DFT results

HISS run on paramontroseite VO2 finished: magnetic moment per atom = 0.3 μB per atom
DFT (PBEsol) run on rhombohedral BaRu2Sn (R-3m) finished: magnetic moment per atom = 0.2 μB per atom
r2SCAN+D3(BJ) run on triclinic CuAgS4O10 (P-1), cell parameters taken from CuAgSe4O10 finished: magnetic moment per atom = 0.0 μB per atom
r2SCAN+rVV10 run on triclinic CoC2N2S2 (P-1) finished: magnetic moment per atom = 0.0 μB per atom
DFT (r2SCAN) run on Fe6ZnSi (P4/mmm), on the lattice of Fe6SnSi (remark: doubtful: it relaxed to a cell whose proportions differ from the given one's by over 8%) finished: magnetic moment per atom = 1.9 μB per atom
DFT (r2SCAN) run on tetragonal CrNi5 (P4/mmm) finished: magnetic moment per atom = 0.6 μB per atom
DFT-LDA run on orthorhombic Nb3W3Mo3Mn2Fe (Imm2) finished: magnetic moment per atom = 0.1 μB per atom
r2SCAN+SOC run on 1T-Gd2CCl2 finished: magnetic moment per atom = 2.8 μB per atom
DFT (PBEsol) run on Mo2Co3Ag (P-6m2) finished: magnetic moment per atom = 0.2 μB per atom
MS1 run on tetragonal Ta3MnRh4 (I4/mmm) finished: magnetic moment per atom = 0.4 μB per atom
PBEsol+SOC run on rhombohedral MnS2 (R-3m) finished: magnetic moment per atom = 1.0 μB per atom
DFT (PBEsol) run on orthorhombic CrAl (Cmcm) finished: magnetic moment per atom = 0.3 μB per atom
DFT (r2SCAN) run on tetragonal CdCuO2 (I-42d) finished: magnetic moment per atom = 0.3 μB per atom
WC run on tetragonal MgSc3Mn2 (P4/mmm) finished: magnetic moment per atom = 0.5 μB per atom
LDA (VWN) run on trigonal EuLaZn3In (P3m1) finished: magnetic moment per atom = 1.2 μB per atom
hybrid DFT (HSE06) run on orthorhombic CeCuAl3 (Fmm2) finished: magnetic moment per atom = 0.2 μB per atom